Simulation summary

ωB97M-V/SMD//B3LYP-D4 with 12 explicit outer waters predicts that the water-solvated [NbO(C₆H₅O₂)(OH)₂(H₂O)] complex (octahedral, singlet, ligand bound by 1 phenolic O and 1 phenolic OH, protonated at coordinated phenolic O; ligand, in any protonation state: catecholate) has a total IAO charge on the outer water molecules of 0.18 e. ωB97M-V/SMD//B3LYP-D4 with 12 explicit outer waters gives [Fe(C₂H₃N₃)(H₂O)₅]2+ in water (octahedral, quintet, ligand bound by 1 ring N, protonated at ring N; ligand, in any protonation state: 1,2,4-triazole) a total IAO charge on the outer water molecules of 0.56 e. ωB97M-V/SMD//B3LYP-D4 with 12 explicit outer waters predicts that [Fe(CN)₅(H₂O)]³⁻ in aqueous solution (octahedral, singlet, ligand bound by 5 C; ligand, in any protonation state: cyanide) (remark: a species may have a lower form) has a total IAO charge on the outer water molecules of -0.53 e. ωB97M-V/SMD//B3LYP-D4 with 12 explicit outer waters gives [Y(HO₂)₂(H₂O)₅]⁺ dissolved in water (tricapped trigonal prismatic, singlet, ligand bound by 2 O and 2 OH, protonated at coordinated O ×2; ligand, in any protonation state: peroxide) a total IAO charge on the outer water molecules of 0.29 e. ωB97M-V/SMD//B3LYP-D4 with 12 explicit outer waters predicts that the water-solvated [Ca(SO₄)(H₂O)₅] complex (pentagonal bipyramidal, singlet, ligand bound by 2 sulfuryl O; ligand, in any protonation state: sulfate) has a total IAO charge on the outer water molecules of 0.17 e. ωB97M-V/SMD//B3LYP-D4 with 12 explicit outer waters predicts that the water-solvated [Co(C₄H₂O₄)(H₂O)₅] complex (octahedral, quartet, ligand bound by 1 carboxyl O; ligand, in any protonation state: maleate) has a total IAO charge on the outer water molecules of 0.04 e. ωB97M-V/SMD//B3LYP-D4 with 12 explicit outer waters predicts that the monoanion [TaF(OH)₅]⁻ in water solution (octahedral, S = 0) has a total IAO charge on the outer water molecules of -0.22 e. ωB97M-V/SMD//B3LYP-D4 with 12 explicit outer waters gives the water-solvated [Cr(OH)₂(H₂O)₂] complex (square planar, quintet) a total IAO charge on the outer water molecules of -0.15 e.